the reaction Ir(MeCp)(chd)(g) + 6 N2H4(g) → Ir(s) + 12 HCN(g) + 27/2 H2(g), chd: 1,3-cyclohexadiene
functional: CCSD(T) with measured sublimation enthalpies
enthalpy of reaction at 298 K: 8.17 eV

reaction MoO2I2(g) + 2/9 (CH3)3CNH2(g) → Mo(s) + 8/9 CO2(g) + 1/9 N2(g) + 2/9 H2O(g) + 2 HI(g)
functional: ωB97M-V with measured sublimation enthalpies
remark: this method missed its lab check
enthalpy of reaction at 298 K: -0.04 eV

reaction Ru(Me-amd)2(CO)2(g) → Ru(s) + 2 CH3NC(CH3)NCH2(g) + 2 CO(g) + H2(g), Me-amd: N,N'-dimethylacetamidinate
functional: ωB97M(2) with measured sublimation enthalpies
remark: the same calculation in ωB97M-V missed its lab check
enthalpy of reaction at 298 K: 3.92 eV

reaction RuCl2(CO)3(g) + 4 [AlH(CH3)2]2(g) → RuAl6(s) + 2 AlCl(g) + 3 CO(g) + 4 H2(g) + 16 CH3(g)
functional: ωB97M-V with measured sublimation enthalpies and rev-vdW-DF2's formation energy of the solid
remark: this method missed its lab check
enthalpy of reaction at 298 K: 29.88 eV

reaction Al(N(CH3)2)3(g) + Rh(CH2CHCH2)(CO)2(g) → RhAl(s) + CH3CHCH2(g) + HN(CH3)2(g) + 2 CH3NCH2(g) + 2 CO(g)
functional: ωB97M(2) with measured sublimation enthalpies and rev-vdW-DF2's formation energy of the solid
remark: the same calculation in ωB97M-V missed its lab check
enthalpy of reaction at 298 K: 1.18 eV

reaction Rh(EtCp)(cod)(g) + 15 (CH3)2NNH2(g) → Rh(s) + 15 CH3NCH2(g) + 15 HCN(g) + 51/2 H2(g), cod: 1,5-cyclooctadiene
functional: ωB97M(2) with measured sublimation enthalpies
remark: the same calculation in ωB97M-V missed its lab check
enthalpy of reaction at 298 K: 20.56 eV

reaction TaBr5(g) + 7/3 [AlI3]2(g) + 7 H2(g) → Al3Ta(s) + 5/3 AlBr3(g) + 14 HI(g)
functional: ωB97M-V with measured sublimation enthalpies and rev-vdW-DF2's formation energy of the solid
remark: this method missed its lab check
enthalpy of reaction at 298 K: 12.15 eV

the reaction 6 Al(N(CH3)2)3(g) + TiCpCl3(g) → Al3Ti(s) + 3 AlCl(g) + 18 CH3NCH2(g) + 5/2 C2H2(g) + 9 H2(g)
functional: ωB97M(2) with measured sublimation enthalpies and rev-vdW-DF2's formation energy of the solid
remark: the same calculation in ωB97M-V missed its lab check
enthalpy of reaction at 298 K: 33.95 eV

the reaction Ta((CH3)3CN)(N(CH3)2)3(g) + 2 SiHCl3(g) → TaSi2(s) + CH3C(CH2)CH3(g) + 2 CH3NCH2(g) + 2 HCN(g) + 3/2 H2(g) + 6 HCl(g)
functional: ωB97M-V with measured sublimation enthalpies and rev-vdW-DF2's formation energy of the solid
remark: this method missed its lab check
enthalpy of reaction at 298 K: 9.95 eV

reaction IrH(PF3)4(g) + 1/2 Si2Cl6(g) + H2(g) → IrSi(s) + 4 PF3(g) + 3 HCl(g)
functional: ωB97M-V with measured sublimation enthalpies and rev-vdW-DF2's formation energy of the solid
remark: this method missed its lab check
enthalpy of reaction at 298 K: 3.23 eV

reaction Ni(dmap)2(g) + SiH2Cl2(g) → NiSi(s) + 2 CH3N(CH3)CH2C(CH3)O(g) + H2(g) + 2 HCl(g), dmap: 1-dimethylamino-2-propoxide
functional: ωB97M-V with measured sublimation enthalpies and rev-vdW-DF2's formation energy of the solid
remark: this method missed its lab check
enthalpy of reaction at 298 K: 1.09 eV

reaction 2 Ni(CH2CHCH2)Cp(g) + SiCl4(g) + 8/5 H2(g) → Ni2Si(s) + 16/5 CpH(g) + 4 HCl(g)
functional: ωB97M-V with measured sublimation enthalpies and rev-vdW-DF2's formation energy of the solid
remark: this method missed its lab check
enthalpy of reaction at 298 K: -0.38 eV

balanced reaction 4 IrCl(CO)₃ + 14 SiH₃Cl → Ir₄Si₅ + 9 SiCl₂ + 12 CO + 21 H₂ (solid Ir₄Si₅, all other species gaseous)
functional: ωB97M(2) with measured sublimation enthalpies and rev-vdW-DF2's formation energy of the solid
remark: the same calculation in ωB97M-V missed its lab check
enthalpy of reaction at 298 K: 10.58 eV

reaction MoF6(g) + 7 SiH3Cl(g) → MoSi2(s) + 3/2 SiF4(g) + 7/2 SiCl2(g) + 21/2 H2(g)
functional: ωB97M(2) with measured sublimation enthalpies and rev-vdW-DF2's formation energy of the solid
remark: the same calculation in ωB97M-V missed its lab check
enthalpy of reaction at 298 K: -4.91 eV

reaction 3 Ir(C2H4)2Cp(g) + SiHCl3(g) + 5/2 H2(g) → Ir3Si(s) + 3 CpH(g) + 6 C2H4(g) + 3 HCl(g)
functional: ωB97M(2) with measured sublimation enthalpies and rev-vdW-DF2's formation energy of the solid
remark: the same calculation in ωB97M-V missed its lab check
enthalpy of reaction at 298 K: 3.44 eV

the reaction 3 MoH2Cp2(g) + 1/3 Si3H8(g) → Mo3Si(s) + 6 CpH(g) + 4/3 H2(g)
functional: CCSD(T) with measured sublimation enthalpies and rev-vdW-DF2's formation energy of the solid
enthalpy of reaction at 298 K: -1.77 eV

the reaction Ir(acac)(CO)2(g) + Al(C2H5)3(g) → IrAl(s) + CH3C(O)CHCCH2(g) + 3 C2H4(g) + 2 CO(g) + H2(g) + H2O(g), acac: acetylacetonate
functional: CCSD(T) with measured sublimation enthalpies and rev-vdW-DF2's formation energy of the solid
enthalpy of reaction at 298 K: 2.89 eV

the reaction Ni(dmap)2(g) + 2 SiH4(g) → NiSi2(s) + 2 CH3N(CH3)CH2C(CH3)O(g) + 5 H2(g), dmap: 1-dimethylamino-2-propoxide
functional: ωB97M-V with measured sublimation enthalpies and rev-vdW-DF2's formation energy of the solid
remark: this method missed its lab check
enthalpy of reaction at 298 K: -0.69 eV

reaction 3 Ir(CH2CHCH2)3(g) + 10 SiH3Cl(g) → Ir3Si5(s) + 9 CH3CHCH2(g) + 5 SiCl2(g) + 21/2 H2(g)
functional: ωB97M-V with measured sublimation enthalpies and rev-vdW-DF2's formation energy of the solid
remark: this method missed its lab check
enthalpy of reaction at 298 K: -4.92 eV

reaction Co(CO)3(NO)(g) + 5/2 H2(g) → Co(s) + 3 CO(g) + NH3(g) + H2O(g)
functional: ωB97M-V with measured sublimation enthalpies
remark: this method missed its lab check
enthalpy of reaction at 298 K: -3.54 eV

reaction Ru(EtCp)2(g) + Al(CH3)3(g) → RuAl(s) + 17/7 cyclo[C(CHCH3)CHCHCHCH](g) + 53/14 H2(g)
functional: ωB97M(2) with measured sublimation enthalpies and rev-vdW-DF2's formation energy of the solid
remark: the same calculation in ωB97M-V missed its lab check
enthalpy of reaction at 298 K: 3.56 eV

reaction Ti(N(CH3)2)3Cp(g) + Al(C2H5)3(g) → TiAl(s) + 7 C2H4(g) + 3 HCN(g) + 7/2 H2(g)
functional: ωB97M-V with measured sublimation enthalpies and rev-vdW-DF2's formation energy of the solid
remark: this method missed its lab check
enthalpy of reaction at 298 K: 9.26 eV

the reaction Pt(MeCp)(CH3)3(g) + SiH3N(CH3)2(g) → PtSi(s) + cyclo[C(CH2)CHCHCHCH](g) + CH3NCH2(g) + 3/2 C2H4(g) + 4 H2(g)
functional: ωB97M(2) with measured sublimation enthalpies and rev-vdW-DF2's formation energy of the solid
remark: the same calculation in ωB97M-V missed its lab check
enthalpy of reaction at 298 K: 1.35 eV

reaction 31/2 [NiCl2]2(g) + 55/4 SiH4(g) → Ni31Si12(s) + 7/4 SiCl4(g) + 55 HCl(g)
functional: ωB97M-V with measured sublimation enthalpies and rev-vdW-DF2's formation energy of the solid
remark: this method missed its lab check
enthalpy of reaction at 298 K: -46.10 eV